Simulation summary

Calculations on CF2/Si(111):OH, with each top-layer Si bonded to a single OH (coverage 0.87 per nm², reacted: its C on 2 Si, inserted into a surface bond, and in the surface 1 Si-Si bond opened) with rev-vdW-DF2//r2SCAN+rVV10 (remark: not checked against measurements; an idealized termination; other products may be lower) yield a ΔE_ads, reactive, from the gas phase (exothermic < 0) of -1.49 eV.

With rev-vdW-DF2//r2SCAN+rVV10, we obtain for SiH3(NiPr2) adsorbed on bare Cu2O(111) (coverage 0.81 per nm², reacted: split into SiC6H16N (on Cu and O) and H (on Cu), 1 Si-H bond opened) (remark: not checked against measurements; other products may be lower) a ΔE_ads, reactive, from the gas phase (exothermic < 0) of -2.15 eV.

Calculations on clean TaC(100) with adsorbed SiH2Cl2 (coverage 0.78 per nm², reacted: split into SiH2Cl (on C and Ta) and Cl (on Ta), 1 Si-Cl bond opened) with rev-vdW-DF2 (remark: the same calculation in r2SCAN+rVV10 missed its lab check; other products may be lower) yield a ΔE_ads, reactive, from the gas phase (exothermic < 0) of -1.78 eV.

With rev-vdW-DF2, we obtain for EtSH adsorbed on bare IrO2(110) (coverage 0.83 per nm², reacted: split into C2H5S (on Ir) and H (on O), 1 S-H bond opened) (remark: the same calculation in r2SCAN+rVV10 missed its lab check; the thin slab distorts; other products may be lower) a ΔE_ads, reactive, from the gas phase (exothermic < 0) of -3.38 eV.

Calculations on Zr(NMe2)4 adsorbed on GaN(0001), with OH on three in four of the top Ga atoms and H2O on the rest (coverage 0.95 per nm², reacted: ZrC8H26N4 (with H2 from the surface, on O)) with ωB97M-V//r2SCAN+rVV10 (remark: not checked against measurements; the slab has an unscreened polarization field; the surface is metastable, as it has a lower form; other products may be lower) yield a ΔE_ads, reactive, from the gas phase (exothermic < 0) of -3.58 eV.

Calculations on SiH2(NEt2)2 adsorbed on bare β-Si3N4(0001) (coverage 0.67 per nm², reacted: split into SiC8H21N2 (on N and Si) and H (on Si), 1 Si-H bond opened) with RPBE-D3//r2SCAN+rVV10 (remark: not checked against measurements; the surface is metastable, as it has a lower form; other products may be lower) yield a ΔE_ads, reactive, from the gas phase (exothermic < 0) of -4.68 eV.

Calculations on SiMeCl3 adsorbed on bare monoclinic ZrO2(-111) (coverage 0.75 per nm², reacted: split into SiCH3Cl2 (on O and Zr) and Cl (on Zr), 1 Si-Cl bond opened) with rev-vdW-DF2//r2SCAN+rVV10 (remark: not checked against measurements; other products may be lower) yield a ΔE_ads, reactive, from the gas phase (exothermic < 0) of -2.53 eV.

Calculations on SiMe3Cl adsorbed on bare amorphous HfO2 (coverage 0.84 per nm², reacted: split into SiC3H9 (on O) and Cl (on Hf), 1 Si-Cl bond opened) with RPBE-D3//r2SCAN+rVV10 (remark: not checked against measurements; one small patch, and a learned potential made the glass; other products may be lower) yield a ΔE_ads, reactive, from the gas phase (exothermic < 0) of -2.36 eV.

With HSE06-D3//r2SCAN+rVV10, we obtain for SiHMe3 adsorbed on Si0.5Ge0.5(100), with OH on each dimer's Si and H on its Ge, on alternate sides of the row (coverage 0.82 per nm², reacted: split into SiC3H10O (with OH from the surface, unbound) and H (on Si), 1 Si-H bond opened) (remark: not checked against measurements; one random arrangement of the alloy; other products may be lower) a ΔE_ads, reactive, from the gas phase (exothermic < 0) of -0.89 eV.

Calculations on BCl3 on unpassivated Ge(111) (2×2) with adatoms and rest atoms (coverage 0.60 per nm², reacted: split into BCl2 (on Ge) and Cl (on Ge), 1 B-Cl bond opened) with r2SCAN+rVV10 (remark: this method missed its lab check; other products may be lower) yield a ΔE_ads, reactive, from the gas phase (exothermic < 0) of -1.12 eV.

With rev-vdW-DF2, we obtain for HBr adsorbed on bare Ru(10-10) (coverage 1.09 per nm², reacted: split into Br (on Ru) and H (on Ru), 1 Br-H bond opened) (remark: the same calculation in r2SCAN+rVV10 missed its lab check; other products may be lower) a ΔE_ads, reactive, from the gas phase (exothermic < 0) of -2.63 eV.

With r2SCAN+rVV10, we obtain for WCl5 on hydroxylated wz-ZnO(0001) with 5.6 nm⁻² bridging OH (coverage 0.92 per nm², reacted: WOCl5 (with O from the surface, on Zn)) (remark: not checked against measurements; the slab has an unscreened polarization field; other products may be lower) a ΔE_ads, reactive, from the gas phase (exothermic < 0) of -4.69 eV.